Computed values

| compound | case | functional | remark | result |
|---|---|---|---|---|
| hydroxylated (0001) surface of α-quartz SiO2 (geminal silanols, 9.7 OH/nm²) | ordered monolayer of the aminosilane C10H17NSi (O-H* + R-SiMe2(NMe2) → O-SiMe2R* + HNMe2, R = phenyl), molecules packed at 2.44 per nm², 2 to a cell | BEEF-vdW on rev-vdW-DF2 geometries | this kind of calculation missed its lab check; such changes were mostly too negative | change in work function on coating (the step in the vacuum level, with no band bending) -0.99 eV |
| amorphous InGaZnO4 (a-InGaZnO4) | O atom (bonded to 1 Ga and 2 Zn; 3.16 Å from the defect) at an O vacancy holding one H (charge -1; as H on metal; the missing O was bonded to 1 Ga and 2 Zn; nearest metals Ga at 1.8 Å, Zn at 2.1 Å, In at 2.5 Å, Zn at 3.0 Å and Zn at 3.4 Å) | r2SCAN | not checked against measurements; a learned potential made the glass; metals trap two of the electrons, and in HSE06 such forms are almost never as stable as charge +1; includes a lasting rearrangement of the glass; without the cell's charged background, about 0.2 eV higher per unit of positive charge; with the core hole its sign may differ | initial-state O 1s binding-energy shift (relative to its element's mean in the defect-free film) -0.01 eV; initial-state O 1s binding-energy shift (relative to the same atom without the defect) 0.17 eV |